DFT results

crystal; system; method; remark; conduction band minimum below the vacuum level [eV]
GeSb2Se2Te2; two-dimensional structure, +2.25% uniaxial strain along a shortest lattice vector, other dimensions held; PBEsol; doubtful: the k-points may have missed a band edge, or a crossing of bands; 5.16
ordered MoS1.5Te0.5; two-dimensional structure, +3% biaxial strain in its plane; r²SCAN; -; 4.54
Ge2NCl; two-dimensional structure, -1% biaxial strain in its plane; HSE06@PBE; -; 3.86
Hf3ZrSSe7; two-dimensional structure; PBEsol; -; 5.14
InSb3S6; sheet; HSE06@PBE; doubtful; 4.50
O3Br; two-dimensional structure; PBEsol; -; 7.19
GeS2; two-dimensional structure; PBE; -; 4.34
Bi2SeTe2; two-dimensional structure, -1% uniaxial strain in its plane, at right angles to a shortest lattice vector; PBE; doubtful; 4.86
InTe; two-dimensional structure; HSE06; -; 3.78
CuCl; two-dimensional structure; PBEsol; -; 4.05
ordered SnS0.5Se1.5; two-dimensional structure; MS2; -; 5.24
SnO; two-dimensional structure; r²SCAN; -; 2.29